DFT results

Task: estimate the r²SCAN result for Li5V3O8 (space group F222).
Answer: ρ_calc 3.91 g/cm³, ΔE vs. competing phases 52 meV per atom and cohesive energy per atom 5.31 eV per atom